crystal, space group, case, theory, result, measured
wollastonite-type calcium metagermanate, -, -, r2SCAN meta-GGA, shear modulus μ 41 GPa; Young's modulus 107 GPa, "CaGeO3 (perovskite, Pnma): shear modulus = 109 GPa (isotropic aggregate)"
In1 S1 Te1, P21/c, -, HSEsol, enthalpy of formation -0.4 eV atom⁻¹, -
tin(II) selenide, Pnma, -, strained cells' stresses (r2SCAN+rVV10), longitudinal modulus M passed to AMSET 57 GPa, -
Cd4Te3Se, Pmm2, -, "derived from AMSET without the carriers' screening of phonons (r2SCAN's bands fitted to HSE06's, with spin-orbit coupling), and from the phonons' Boltzmann equation (r2SCAN+rVV10)", maximum n-type thermoelectric figure of merit at 300 K using the computed κL 0.024, -
As1 Ge1 Se1, Pnna, -, r2SCAN meta-GGA, high-frequency relative permittivity 8.71, -
K2PdC2, P-3m1, -, "r2SCAN with the gap of HSE06, with independent particles", extinction coefficient k of the film at 248 nm 0.83; optical constant n of the film at a wavelength of 248 nm 1.11, -
Ba4 Cl5 Sb1, Immm, (001) slab, r2SCAN meta-GGA, specific surface energy 0.2 J/m², -
Ca3Ga3N5, P-1, -, HSE06 hybrid DFT, calculated band gap Eg 2.9 eV, -
Nb4SiC2, Cmcm, (023) surface, r2SCAN meta-GGA, electron work function 3.8 eV, -
Rb1 Sn2 Tl2, I4/mmm, -, r2SCAN+rVV10, volume per atom 33 Å^3/atom, -
Hg1 Mg2 Te3, Cc, -, strained cells' stresses (r2SCAN+rVV10), longitudinal modulus M passed to AMSET 57 GPa, -
Zr2Ge, P-62m, -, r2SCAN meta-GGA, lowest principal value of ρe-ph at 300 K from the r2SCAN functional 21.17 uOhm cm; ρ_max/ρ_min over crystal directions in r2SCAN 4.67; ρph(77 K) from Ziman's formula with r2SCAN 6.38 uOhm cm; temperature coefficient of the phonon-limited resistivity at 300 K in r2SCAN 0.366 % per K; Drude momentum relaxation time at T = 300 K calculated with r²SCAN 13.8 fs; unscreened plasma frequency ωp from the r²SCAN functional 2.82 eV, -